According to PBEsol+D3(BJ), Ba2Cu2Cd2S5 (space group C2/m) has a mh* (harmonic average over directions) of 0.666 m₀. At the GGA-PBEsol level, Sr2TiPbO6 (space group No. 148) (remark: doubtful) shows a mh* (harmonic average over directions) of 1.823 m₀. According to MS2, Tl2SnSeTe (space group No. 11) has a mh* (harmonic average over directions) of 0.148 m₀ and a median optical transition energy of 2.225 eV. According to r2SCAN+D3(BJ), C12H10P2Te2 (space group No. 1) (at 4 GPa) has a mh* (harmonic average over directions) of 0.784 m₀. At the vdW-DF-cx level, PbZn4S3Se2 (space group No. 160) shows a mh* (harmonic average over directions) of 0.502 m₀. At the TASK level, InAlTe2 (space group I4/mcm) shows a mh* (harmonic average over directions) of 0.364 m₀. At the HSE06+D3 level, BrF5 (space group Cmc21) (remark: doubtful: two programs disagree under rev-vdW-DF2) shows a mh* (harmonic average over directions) of 2.481 m₀. According to SCC-DFTB+LJ (tight binding), C14H8S2 (space group P21/c) (at 4 GPa) has a mh* (harmonic average over directions) of 3.368 m₀. At the rev-vdW-DF2 level, GaB5N4P2 (space group P-6m2) shows a mh* (harmonic average over directions) of 0.542 m₀. According to TM, Ta3V3N10 (space group No. 38) (+1% biaxial strain in the (001) plane, other dimensions held) has a mh* (harmonic average over directions) of 0.468 m₀. At the r²SCAN level, ScAlTa2O8 (space group No. 82) shows a mh* (harmonic average over directions) of 1.458 m₀. At the r2SCAN+rVV10 level, PtSeO4 (space group No. 63) (at 2.5 GPa) (remark: doubtful) shows a mh* (harmonic average over directions) of 2.135 m₀. At the OFR2 level, Rb2SnSe2O8 (space group R-3m) shows a mh* (harmonic average over directions) of 2.459 m₀. At the r2SCAN+rVV10 level, Ru2As2TeSe (space group No. 2) (remark: doubtful) shows a mh* (harmonic average over directions) of 0.518 m₀. At the WC level, O3-sodium cobalt oxide (-1% uniaxial strain along [1-100]) (remark: doubtful) shows a mh* (harmonic average over directions) of 4.308 m₀. At the r²SCAN level, SiAs2O7 (space group No. 176) shows a mh* (harmonic average over directions) of 2.877 m₀. At the r²SCAN level, Cd3BeTe4 (space group R3m) shows a mh* (harmonic average over directions) of 0.254 m₀. At the LDA level, ordered AlSe0.25S0.75 (space group No. 1) (on the lattice of Ga4SeS3) shows a mh* (harmonic average over directions) of 0.465 m₀. According to r²SCAN, Li2PbGeS3Se (space group No. 9) (remark: doubtful) has a mh* (harmonic average over directions) of 0.601 m₀. At the rev-vdW-DF2 level, Ti3S5Te (space group P31m) (on the lattice of Hf3S5Te) (remark: doubtful: the gap is so narrow that the bands may be inverted) shows a mh* (harmonic average over directions) of 0.727 m₀. According to r²SCAN, CdBe2HgSe4 (space group No. 121) has a mh* (harmonic average over directions) of 0.287 m₀. According to GGA-PBEsol, SrTiIrGa (space group No. 216) has a mh* (harmonic average over directions) of 0.393 m₀. According to r2SCAN+D3(BJ), carbon dioxide (space group No. 136) (at 1 GPa) (remark: doubtful: two programs disagree under rVV10) has a mh* (harmonic average over directions) of 2.690 m₀. According to GGA-PBEsol, MgCdZn2O4 (space group No. 119) (remark: doubtful: the gap is so narrow that the bands may be inverted) has a mh* (harmonic average over directions) of 0.683 m₀. At the r²SCAN level, Al4ZrTiO10 (space group No. 38) shows a mh* (harmonic average over directions) of 1.122 m₀. At the r2SCAN+D3(BJ) level, C7H4F2Se (space group No. 11) (remark: doubtful) shows a mh* (harmonic average over directions) of 7.008 m₀. At the mTASK level, Fr4Mg2Se3O (space group No. 8) (remark: doubtful) shows a mh* (harmonic average over directions) of 3.254 m₀. At the SCAN+rVV10 level, Mg2SiS4 (space group P-3m1) (-1% uniaxial strain along [11-20]) shows a mh* (harmonic average over directions) of 1.698 m₀. According to TASK, tetragonal strontium zirconate (remark: doubtful) has a mh* (harmonic average over directions) of 2.541 m₀. According to r²SCAN, MgCdHg2Te4 (space group No. 25) has a mh* (harmonic average over directions) of 0.159 m₀, a Hill-averaged shear modulus GH of 13.81 GPa, an E_VRH of 37.10 GPa, a VRH Poisson's ratio of 0.343 and a longitudinal wave velocity of the polycrystalline aggregate of 3.052 km s⁻¹. According to LDA, Ba2Bi2O5 (space group No. 46) has a mh* (harmonic average over directions) of 0.308 m₀. At the r²SCAN level, AgCNS (space group No. 15) (+3% uniaxial strain along [100]) shows a mh* (harmonic average over directions) of 1.323 m₀, a strain energy Es of 0.261 meV atom⁻¹ and a stress along the uniaxial loading direction (positive for tension) of 0.207 GPa.